formula & symmetry & theory & electronic DOS in a window of about ±0.2 eV centered on the Fermi energy [states/eV per atom] & modulus of rigidity (Hill average) [GPa] & E_Hill [GPa] & C11 [GPa] & C12 [GPa] & C13 [GPa] \\
\hline
TiZrIn & P63/mmc & DFT-HSE06 & 0.853 & 58.93 & 150.1 & 194.3 & 101.4 & 54.32 \\